Computed values

When the cubic CeO₂(110)/tetragonal CuInS₂(110) interface is calculated with r2SCAN+rVV10 with HSE06 band edges, the valence band offset of CeO₂ with respect to CuInS₂ is -2.05 eV and the conduction band offset of CeO₂ with respect to CuInS₂ is 0.241 eV.